Simulation summary

With HSE06, we obtain for Si substituting for O in delafossite YCuO2 (space group R-3m, #166) (x_Si = 6.25%) a unit-cell parameter a of 3.548 Å, a unit cell dimension c of 17.04 Å, a mean distance between the dopant and the closest atom of 2.184 Å and a relative change in volume per atom of 0.534 %.
Calculations on tetragonal La4RhPd (space group P4/mcc, #124) with PBEsol yield a lowest zone-center optical phonon frequency (negative if imaginary) of 23.70 cm-1.
Calculations on orthorhombic FeGeOSe (space group Pca2_1, #29) with HSE06 (remark: not the ground state; doubtful) yield a me* of 1.79 m0.
Calculations on FeSi-type ruthenium monosilicide with vdW-DF2 yield a calculated gap between the highest occupied and lowest unoccupied levels of 0.145 eV.
With PBEsol, we obtain for a (110)-oriented monoclinic BaSn2O3 surface (space group C2/c, #15) (15.0 Å thick) an electron affinity χ of 3.43 eV.
Calculations on the (110) surface of CoNi2Cu2Al5 (space group P4mm) (6.1 Å film) with r2SCAN (remark: doubtful) yield a mean density of states in a window of roughly ±0.2 eV centred on EF of 0.373 states/eV per atom.
With PBEsol, we obtain for a (010)-oriented monoclinic Tl5Cl3Br2 surface (space group C2/m, #12) (8.8 Å thick) an ionisation energy of 5.37 eV.
With r2SCAN, we obtain for hexagonal Y2Pd6Sb3 (space group P-62m, #189) a calculated Eg of 0.00 eV.
With PBEsol, we obtain for a neutral P-on-Ga antisite (next to 3 As and 1 P) in InGa5P3As3 (space group Pmm2) (24-atom cell, from the pure elements) (remark: doubtful) a formation energy E_f of 2.32 eV.
With r²SCAN+rVV10, we obtain for Mn substituting for Ni in NiAgCu2Al6 (space group P3m1) (1 in 4) a mean density of states in a window of roughly ±0.4 eV centred on EF of 0.219 states/eV per atom.
Calculations on a 2D slab of rhombohedral In2TeS (space group R3m, #160) (2L) with rVV10 (remark: doubtful) yield an ionisation energy of 5.92 eV.
Calculations on Ge substituting for Bi in monoclinic KP2BiSe6 (space group P2_1, #4) (1 out of 4) with r2SCAN yield a substitution energy E_sub of 1.50 eV.